DFT results

SrLaCuH₆ [Cm] was studied in r2SCANh, where its calculated band gap equals 0.8 eV.

Within r2SCAN+rVV10, Ba₂PI [R-3m] is found to have a net moment of 0.0 μB/atom.